DFT results

At the ensemble Monte Carlo (on r²SCAN's valleys corrected by HSE06) level, AgZn2GaS4 (No. 82) (bands: hse06, direction: fastest, kelvin: 300, field: 20, length: 50) shows a mean electron velocity over the first 50 nm of travel (E = 20 kV/cm) of 0.73 10⁷ cm/s and a MC-simulated electron mobility μn along the applied field of 560 cm²/Vs.